Hf3GeSi2N8 (Pm) / MACE-MPA-0 (machine-learned potential) / highest zone-centre vibration of the computed cell: 797.1 cm⁻¹
calcite-type zinc carbonate / r²SCAN / highest zone-centre vibration of the computed cell: 1417 cm⁻¹